Simulation summary

r²SCAN+rVV10 shifted to the HSE06 gap run on Ag3(AsF6)F2 in #21 finished: long-wavelength limit of the optical refractive index n∞ = 1.59, electronic dielectric constant = 2.54, index of refraction at 589 nm = 1.62, birefringence in the long-wavelength limit = 0.028, optical birefringence at 589 nm = 0.023, constringence = 28
r²SCAN run on ScZr5 in #65 finished: closest Zr–Zr contact distance = 3.19 Å, minimum scandium–zirconium bond distance d_min = 3.20 Å
r²SCAN run on Pt6Cu5Ga in #71 finished: ε″ (interband, 3 eV) = 14, ε″ (interband, 5 eV) = 5.4
r²SCAN run on AcRhPuO6 in #149 finished: effective valence band density of states (300 K) = 2.8e+20 cm^-3, energy separation to the next valence band of the same spin = 0.12 eV, energy separation between the spin-up and spin-down valence-band maxima = 0.24 eV
r²SCAN+rVV10 shifted to the HSE06 gap run on C5H6O4Zn in #13 finished: n (λ = 589 nm, E at 41° to a) = 1.58, refractive index for 589 nm light polarised parallel to the b-axis = 1.64, index of refraction at 589 nm for light polarized 40° from the c-axis = 1.67
r²SCAN+rVV10 run on SnSe in #63 (remark: elastically unstable) finished: ρ = 4.91 g/cm3 [measured: SnSe (Pnma): density = 6.2 g/cm³]
r²SCAN run on Pd4AgSn in C2/m finished: average Bader volume per Pd atom = 16.3 Å³, average Bader volume per Ag atom = 15.4 Å³, average Bader volume per Sn atom = 15.7 Å³
r²SCAN run on CaAuGa3 in #107 finished: calculated energy band gap = 0.00 eV
r²SCAN run on Ti2Co4GaGe in #166 finished: EFG asymmetry parameter η at the Ge site = 0.00, Ge quadrupolar coupling magnitude = 1.65 MHz, highest nuclear quadrupole resonance frequency of germanium = 0.275 MHz
HSE run on NaZn(CO3)2 in #148 finished: calculated bandgap Eg for a single spin orientation = 6.97 eV
r²SCAN run on CaPd2GeSi in P4/nmm finished: Ge quadrupolar coupling magnitude = 47.3 MHz, highest nuclear quadrupole resonance frequency of germanium = 7.89 MHz, silicon electric field gradient (Vzz) = -1.01 ×10²¹ V/m², EFG asymmetry parameter η at the Si site = 0.00
r²SCAN run on Ti2AgC in #166 finished: ε″ (interband, 0.5 eV) = 57, ε″ (interband, 0.75 eV) = 68, ε″ (interband, 1 eV) = 48, ε″ (interband, 1.25 eV) = 29, ε″ (interband, 1.5 eV) = 17, ε″ (interband, 2 eV) = 8.0